Calculated properties

Q: What does LC-ωPBE give for AsBiMgO4 (Cm) (remark: doubtful: it includes the strain energy of another functional's geometry)?
A: The excess enthalpy over a mechanical mixture of C2/m MgBi2O4 and C2/m MgAs2O4 is 45.53 meV/atom.